Crystal	Symmetry	System	Functional	Result
La3Pd4Sb4	Immm	(105) facet	r2SCAN	surface energy σ 0.80 J m⁻²
O'-form phosphoric anhydride	-	-	G0W0@r²SCAN	min. E_g^dir (G0W0, r2SCAN start) 9.36 eV; ΔE_g (direct minus fundamental, G0W0 from r²SCAN) 0.00 eV
Ca6HfO8	Fm-3m	-	HSE06	static relative permittivity 12.4
K6Li4Ba5Mg5H30	I-4	-	r2SCAN	net spin moment 0.00 μB/atom
CsMo30Sb12P24	Pmm2	-	r²SCAN+rVV10	crystallographic density D_x 6.76 g/cm3; signed distance to the hull of all other phases (positive above) 49 meV atom⁻¹; cohesion energy 4.97 eV per atom; D(E_F) 0.51 per eV per atom
orthorhombic scandium tungstate	-	(100) facet	r2SCAN	E_vac − E_VBM 8.49 eV
Mg3ZnS4	I-42m	-	DD-r²SCANH with spin-orbit coupling	theoretical band gap 5.25 eV
CsLa2PS2	P6_3/mmc	-	r²SCAN+rVV10	cell volume per atom 30.7 Å³/atom
CeHfO4	Fd-3m	ion: Cu, by: interstitial, directions: 1	r²SCAN (on a learned potential's structures, which DFT didn't relax again where its forces were small, with any size correction from that potential's own relaxations)	copper interstitial migration energy along the most favorable pathway 1.82 eV
K2Y4Sn2S11	P4/ncc	-	r²SCAN+rVV10	shear modulus of elasticity 21 GPa; Young's modulus E 54 GPa
SnGeF8	C2/m	-	r²SCAN+rVV10	shear modulus of elasticity 22 GPa; Young's modulus E 53 GPa
Ni5Ag3ZnIn9Sn2	P3m1	-	r2SCAN	shear modulus of elasticity 39 GPa; Young's modulus E 103 GPa
Li5Ga4Al11O10N10	Pmc2_1	-	a calculation of effective masses (r²SCAN on HSE06's structure, without spin-orbit coupling)	smallest separation ΔE_min to the next band for near-edge hole states 0.03 eV; lowest hole effective mass in any crystal direction 0.44 m_0; separation ΔE between the top valence band and the next lower band at the hole band edge 0.09 eV
NaLi4Mg4Zn6Al5Te20	I-4	-	the study of doping limits (r²SCAN, against HSE06's band edges)	p-type Fermi-level pinning energy above the valence-band maximum 1.11 eV; n-type pinning energy below the CBM 0.94 eV; lower of the n-type and p-type doping limits 0.94 eV
In4GeS3	I4/mmm	(105) facet	r2SCAN	surface energy σ 0.41 J m⁻²
CsSeS	P-1	-	Slack's formula on r²SCAN+rVV10's elastic constants	lattice thermal conductivity estimated with the Slack equation at 300 K 0.1 W/m-K
CoVO4	Cmcm	element: O	r²SCAN+U	surface V_O formation energy 0.29 eV
CoFe2O4	P4122	-	r²SCAN+U	theoretical smallest direct band-gap energy E_g,dir 2.14 eV
Ti3TaNi12	Im-3m	-	r2SCAN	average energy of a set of vacancies 1.17 eV
CuSc5O8	C2	(111) facet	r2SCAN	surface energy σ 1.06 J m⁻²
MnGa2O4	R-3	(02-21) surface	r²SCAN+U	surface energy σ 1.29 J m⁻²
SnSiO4	I4_1/amd	-	HSE06	cell volume per atom 10.5 Å³/atom
Th2SnO5	P4/nmm	-	r2SCAN	enthalpy of formation -3.46 eV per atom
MgAl3As3Te	Pmc2_1	-	r2SCAN	enthalpy of formation -0.67 eV per atom